Task: estimate the harmonic transition-state theory on rev-vdW-DF2 result for CH3CHCH3(ads) → CH3CCH3(ads) + H(ads) on tetragonal MoSi2(110) (Mo/Si termination) (remark: this method missed its lab check on barriers).
Answer: log₁₀ of the forward rate constant k_f (s⁻¹) at 200 °C 7.0, log₁₀ of the forward rate constant k_f (s⁻¹) at 300 °C 8.0, log₁₀ of the forward rate constant k_f (s⁻¹) at 400 °C 8.8 and 300 °C reverse rate constant per site at unit coverages, log10(k/s⁻¹) 6.8

Task: estimate the r²SCAN+rVV10 result for the etch step (*Ge)SiI3 + I(g) → *Ge• + SiI4(g) (I• breaking the last Si-Ge back bond, from the Si side) on Ge(111) terminated with one H per outermost Ge atom (simulation cell with a 1.25 nm² cross-section parallel to the surface) (remark: this method missed its lab check on barriers; a barrierless path may exist; semilocal DFT tends to lower or remove radicals' barriers; without the halogen atom's spin-orbit coupling).
Answer: E_TS relative to the separated reactants 0.14 eV

Task: estimate the HISS result for V_O with 2 N substituting for 2 adjacent O, near the amorphous HfO2/amorphous In2O3 interface (at a depth of 1.0 Å in amorphous HfO2 from interface 1) (remark: one site in one model; involves a charge at which two N have bonded as N2 or its anion; the defect moves or rebonds away from this site; an unsure charge correction; its depth differs with its charge; the same calculation in HSE06 missed its lab check).
Answer: ε(+6/+5) − E_VBM, a-In2O3 2.64 eV

Q: What does DFT-r2SCAN give for C on N's site next to Mg on B's site in h-BN (P63/mmc) (at the measured lattice, charge 0)?
A: The Bader effective charge of an individual N atom at a distance of 3.1 Å from the defect center is -2.28 e, the Bader effective charge of an individual B atom at a distance of 3.3 Å from the defect center is 2.20 e, the Bader effective charge of an individual N atom at a distance of 3.3 Å from the defect center is -2.16 e, the Bader effective charge of an individual N atom at a distance of 3.4 Å from the defect center is -2.17 e and the average partial charge from Bader analysis of 2 boron atoms 3.6 Å away from the defect center is 2.20 e.

Q: What does LAK on r²SCAN geometries give for an O atom (of a hydroxyl; neighbours Ga at 1.91 Å (which has 4 O), Ga at 2.12 Å (5 O); H at 0.967 Å; 0.97 Å from the defect) at interstitial H (charge -1; as a hydroxyl; nearest metals Ga at 2.6 Å, Ga at 2.7 Å, In at 2.9 Å, Ga at 3.0 Å and Ga at 3.4 Å) in amorphous InGaZnO4 (remark: such values missed their lab check; a learned potential made the glass; metals trap two of the electrons, and in HSE06 such forms are almost never as stable as charge +1; includes a lasting rearrangement of the glass)?
A: The oxygen-17 quadrupolar coupling C_Q is -7.01 MHz and the quadrupolar asymmetry parameter η_Q is 0.63.

Q: What does r²SCAN+rVV10 give for the reaction Br* + H* → HBr(g) (recombinative desorption) at the two atoms of the upper terrace's last dimer (Si-Br and Si-H) on otherwise clean Si(001)-2×1 with rebonded SB steps (4.73 nm² cell) (remark: not checked against measurements; other bonds change too; the steps were kept buckled, though a level form with spins is lower in some methods)?
A: The reaction energy ΔE_r to the isolated products is 2.87 eV.

Task: estimate the rev-vdW-DF2 result for PtO(MeCp) adsorbed on Pt(111) (remark: an adsorbate's ring lies on the surface, and has nearly left its metal).
Answer: q_ads (Bader) -0.22 e, work function change upon adsorption at one adsorbate per 1.29 nm² -1.07 eV and upper end of the adsorbate's harmonic vibrational spectrum 3052 cm⁻¹

Task: estimate the DFT (LDA) result for Sc+P co-substituted HfO2 with the tetragonal P42/nmc structure (cation-site fractions: 6.25% Sc, 6.25% P) (0 GPa, Hf28Sc2P2O64 quasirandom supercell, single configuration) (remark: not checked against measurements; the tetragonal cell is distorted, and is tetragonal only on average).
Answer: short lattice constant of the pseudocubic cell 5.000 Å, pseudocubic lattice parameter b_pc, with a_pc ≤ b_pc ≤ c_pc 5.026 Å and longest pseudocubic lattice constant 5.104 Å

Task: estimate the binary-encounter-Bethe (BEB) theory on G0W0 levels//ωB97X-D3(BJ) result for gaseous RuCp2 (name: bis(cyclopentadienyl)ruthenium) (remark: not checked against measurements).
Answer: Maxwellian electron-impact ionization rate coefficient at T_e = 2 eV 2.2e-15 m³/s, Maxwellian electron-impact ionization rate coefficient at T_e = 3 eV 1.2e-14 m³/s, Maxwellian electron-impact ionization rate coefficient at T_e = 5 eV 6e-14 m³/s and Maxwellian electron-impact ionization rate coefficient at T_e = 10 eV 2.6e-13 m³/s

Q: What does CCSD(T)//ωB97X-D3(BJ) give for the gas-phase dissociative electron attachment e⁻ + SiF3(OtBu) → SiF2(OtBu)⁻ + F (remark: not checked against measurements)?
A: The E_th (thermochemical, 0 K) is 5.14 eV.

Q: What does r²SCAN on HSE06 geometries give for Al on La's site next to N on O's site in hexagonal La2O3 (P-3m1) (charge +2, spin 1/2, on the O site with 4 La at a mean 2.39 Å, about C1 symmetry, nucleus: La with 7 O at 2.39 to 2.75 Å, 5.42 Å from the atom with the most spin)?
A: The spin density integrated over the atom's Voronoi cell is 0.002 electrons.

Q: What does transition-state theory on r²SCAN+rVV10 give for a single Ag adatom on bare TiC(100) (remark: this method missed its lab check on barriers)?
A: The rate constant k_hop(25 °C) per path, easiest direction is 2.1e+08 s⁻¹, the rate constant k_hop(100 °C) per path, easiest direction is 9.9e+08 s⁻¹, the rate constant k_hop(250 °C) per path, easiest direction is 5.8e+09 s⁻¹ and the rate constant k_hop(400 °C) per path, easiest direction is 1.5e+10 s⁻¹.

Task: estimate the r²SCAN+rVV10 result for RuCp2 adsorbed on β-Si3N4(0001) with 6.0 Si-H and 6.0 NH per nm² (molecular adsorption, coverage 0.67 nm⁻²) (remark: not checked against measurements).
Answer: E_ads (negative for stable adsorption) -0.61 eV

Task: estimate the DFT-r2SCAN result for an O atom (bonded to 4 In; 2.37 Å from the defect) at an O vacancy holding one H (charge +1; as H on metal; the missing O was bonded to 4 In and 1 Zn; nearest metals Zn at 2.1 Å, In at 2.3 Å, In at 2.3 Å, In at 2.5 Å and In at 2.7 Å) in amorphous In-Zn oxide (In:Zn = 2:1) (remark: not checked against measurements; a learned potential made the glass; without the cell's charged background, about 0.2 eV higher per unit of positive charge; with the core hole its sign may differ).
Answer: initial-state O 1s core-level shift (CLS) from the mean O binding energy in the defect-free film 0.11 eV and initial-state ΔBE(O 1s) vs. the same atom without the defect -0.03 eV

Q: What does LDA on r²SCAN+rVV10 geometries give for a shorted capacitor of wurtzite Al0.67Sc0.33N (0001) between W(110) electrodes (8 cation planes thick, ordered alloy with zigzag chains of the rarer cation, bcc W strained to fit the film, abrupt single-domain model, with 1/3 N added for each outermost cation at its top interface, polarized toward the top interface) (remark: the same calculation in HSE06 missed its lab check)?
A: The electron Schottky barrier height with polarization pointing away from the interface is 0.70 eV, the electron barrier height for polarization directed toward the interface is 1.27 eV, the p-type Schottky barrier with polarisation pointing away from the interface is 2.11 eV and the hole Schottky barrier height with polarization pointing toward the interface is 1.54 eV.

Task: estimate the PBEsol + Landauer transport result for substitutional Co on the Al site of the Σ9(221)[1-10] symmetric tilt grain boundary in CsCl-type RuAl (solute coverage 3.75 atoms/nm²) (remark: the same calculation in r2SCAN missed its lab check on pure metals' clean boundaries; what a magnetic solute adds depends strongly on the functional; may not be converged).
Answer: AR_↑ 2.24 fΩ m² and AR_↓ 2.44 fΩ m²